L12 NbAl₃ / GGA-PBEsol / elastic tensor component C44: 99.40 GPa / Poisson's ratio from the Hill-averaged bulk and shear moduli: 0.274 / polycrystalline longitudinal sound velocity: 6.933 km s⁻¹ / speed of sound (shear waves, polycrystal): 3.870 km s⁻¹ / Debye temperature (elastic): 513.5 K
IrRhIn₂ [#123] / GGA-PBEsol / elastic tensor component C44: 90.05 GPa / intraband plasma frequency ω_p (isotropic average): 4.971 eV / bare in-plane plasma frequency ω_p,ab: 5.101 eV / Drude plasma frequency for light polarized along c: 4.700 eV / ⟨ρλ⟩ (orientational average): 14.17 10⁻¹⁶ Ω m² / ab-plane ρ × λ: 12.89 10⁻¹⁶ Ω m²
Sr2Sc [I4/mmm] / MACE-MPA-0 (machine-learned potential) / elastic tensor component C44: 18.84 GPa / Poisson's ratio from the Hill-averaged bulk and shear moduli: 0.292 / polycrystalline longitudinal sound velocity: 3.427 km s⁻¹ / speed of sound (shear waves, polycrystal): 1.857 km s⁻¹ / Debye temperature (elastic): 178.2 K
Cu₂ThSb₂ [#164] / PET-OMat-S (machine-learned potential) / elastic tensor component C44: 9.39 GPa / Poisson's ratio from the Hill-averaged bulk and shear moduli: 0.362
Y2FeZnC [P4/mmm] / PET-OMat-S (machine-learned potential) / elastic tensor component C44: 41.61 GPa / Poisson's ratio from the Hill-averaged bulk and shear moduli: 0.265 / polycrystalline longitudinal sound velocity: 5.563 km s⁻¹ / speed of sound (shear waves, polycrystal): 3.144 km s⁻¹ / Debye temperature (elastic): 396.9 K
Ga6N2PAs3 [P3m1] / MACE-MPA-0 (machine-learned potential) / elastic tensor component C44: 32.43 GPa / Poisson's ratio from the Hill-averaged bulk and shear moduli: 0.326 / theoretical Vickers hardness (H_v, empirical model): 4.702 GPa / polycrystalline longitudinal sound velocity: 4.858 km s⁻¹ / speed of sound (shear waves, polycrystal): 2.470 km s⁻¹ / Debye temperature (elastic): 308.6 K
MgBi₂Te₄ [#166] / SevenNet-l3i5+D3(BJ) (machine-learned potential) / elastic tensor component C44: 25.61 GPa / Poisson's ratio from the Hill-averaged bulk and shear moduli: 0.286
MgCd2As2 [P-3m1] / MACE-MPA-0 (machine-learned potential) / elastic tensor component C44: 9.25 GPa / Poisson's ratio from the Hill-averaged bulk and shear moduli: 0.397 / polycrystalline longitudinal sound velocity: 3.252 km s⁻¹ / speed of sound (shear waves, polycrystal): 1.344 km s⁻¹ / Debye temperature (elastic): 159.0 K
CaCu₃Si [#107] / PET-OMat-S (machine-learned potential) / elastic tensor component C44: 25.28 GPa / Poisson's ratio from the Hill-averaged bulk and shear moduli: 0.383 / polycrystalline longitudinal sound velocity: 4.634 km s⁻¹ / speed of sound (shear waves, polycrystal): 2.021 km s⁻¹ / Debye temperature (elastic): 266.6 K
Mg3Y3PdSi2 [P-62m] / GGA-PBEsol / elastic tensor component C44: 73.68 GPa / Poisson's ratio from the Hill-averaged bulk and shear moduli: 0.224 / polycrystalline longitudinal sound velocity: 5.792 km s⁻¹ / speed of sound (shear waves, polycrystal): 3.453 km s⁻¹ / Debye temperature (elastic): 413.1 K
YPd₂AlGa₂ [#164] / PET-OMat-S (machine-learned potential) / elastic tensor component C44: 39.45 GPa / Poisson's ratio from the Hill-averaged bulk and shear moduli: 0.341 / polycrystalline longitudinal sound velocity: 4.385 km s⁻¹ / speed of sound (shear waves, polycrystal): 2.153 km s⁻¹ / Debye temperature (elastic): 274.1 K
Ni₂AuPb [#225] / GGA-PBEsol / elastic tensor component C44: 60.77 GPa / Poisson's ratio from the Hill-averaged bulk and shear moduli: 0.401
MgHf2Zr [P4mm] / PET-MAD-S 1.6 (machine-learned potential) / elastic tensor component C44: 53.08 GPa / Poisson's ratio from the Hill-averaged bulk and shear moduli: 0.347 / polycrystalline longitudinal sound velocity: 3.250 km s⁻¹ / speed of sound (shear waves, polycrystal): 1.571 km s⁻¹ / Debye temperature (elastic): 186.2 K
Ta₂Ti₂CN [#156] / PET-OMAD-S (machine-learned potential) (remark: doubtful: the cell is unstable against strain in DFT) / elastic tensor component C44: 65.87 GPa / Poisson's ratio from the Hill-averaged bulk and shear moduli: 0.297 / polycrystalline longitudinal sound velocity: 5.446 km s⁻¹ / speed of sound (shear waves, polycrystal): 2.928 km s⁻¹ / Debye temperature (elastic): 414.7 K
BTeF [P3m1] / PET-MAD-S 1.6+D3(BJ) (machine-learned potential) / elastic tensor component C44: 8.83 GPa / Poisson's ratio from the Hill-averaged bulk and shear moduli: 0.211
Lu₂NO [#166] / MACE-MPA-0 (machine-learned potential) / elastic tensor component C44: 128.9 GPa / Poisson's ratio from the Hill-averaged bulk and shear moduli: 0.221 / polycrystalline longitudinal sound velocity: 5.186 km s⁻¹ / speed of sound (shear waves, polycrystal): 3.103 km s⁻¹ / Debye temperature (elastic): 434.9 K
LaYPt₂B₂N₂ [#99] / PET-OMat-S (machine-learned potential) / elastic tensor component C44: 78.20 GPa / Poisson's ratio from the Hill-averaged bulk and shear moduli: 0.301 / polycrystalline longitudinal sound velocity: 5.332 km s⁻¹ / speed of sound (shear waves, polycrystal): 2.848 km s⁻¹ / Debye temperature (elastic): 393.1 K
Mg3Zn2Se2Te3 [R3m] / PET-OMat-S (machine-learned potential) / elastic tensor component C44: 12.98 GPa / Poisson's ratio from the Hill-averaged bulk and shear moduli: 0.326 / polycrystalline longitudinal sound velocity: 3.812 km s⁻¹ / speed of sound (shear waves, polycrystal): 1.937 km s⁻¹ / Debye temperature (elastic): 208.7 K
LaTi₂Ga₄ [#139] / PET-OMat-S (machine-learned potential) / elastic tensor component C44: 25.68 GPa / Poisson's ratio from the Hill-averaged bulk and shear moduli: 0.303
CsLiTeBr₆ [#149] / PET-OMAD-S (machine-learned potential) / elastic tensor component C44: 5.34 GPa / Γ-point frequency of the computational cell's topmost phonon branch: 258.9 cm^-1 / Poisson's ratio from the Hill-averaged bulk and shear moduli: 0.325 / polycrystalline longitudinal sound velocity: 2.149 km s⁻¹ / speed of sound (shear waves, polycrystal): 1.094 km s⁻¹ / Debye temperature (elastic): 108.8 K
MoRu₂Ag [#123] / MACE-MPA-0 (machine-learned potential) / elastic tensor component C44: 83.37 GPa / Poisson's ratio from the Hill-averaged bulk and shear moduli: 0.337 / polycrystalline longitudinal sound velocity: 4.750 km s⁻¹ / speed of sound (shear waves, polycrystal): 2.355 km s⁻¹ / Debye temperature (elastic): 316.6 K
ZnSiN₂ [#156] / MACE-MPA-0 (machine-learned potential) / elastic tensor component C44: 63.23 GPa / Poisson's ratio from the Hill-averaged bulk and shear moduli: 0.276 / polycrystalline longitudinal sound velocity: 7.784 km s⁻¹ / speed of sound (shear waves, polycrystal): 4.331 km s⁻¹ / Debye temperature (elastic): 648.5 K
LaZnAs [#194] / PET-MAD-S 1.6 (machine-learned potential) / elastic tensor component C44: 38.75 GPa / Poisson's ratio from the Hill-averaged bulk and shear moduli: 0.335 / polycrystalline longitudinal sound velocity: 3.874 km s⁻¹ / speed of sound (shear waves, polycrystal): 1.931 km s⁻¹ / Debye temperature (elastic): 228.0 K
ordered Zr₀.₅Ti₀.₅Zn₂ [#216] / GGA-PBEsol / elastic tensor component C44: 69.38 GPa / largest local spin magnetic moment μ_spin: 1.108 μB / Poisson's ratio from the Hill-averaged bulk and shear moduli: 0.262 / polycrystalline longitudinal sound velocity: 5.374 km s⁻¹ / speed of sound (shear waves, polycrystal): 3.052 km s⁻¹ / Debye temperature (elastic): 407.0 K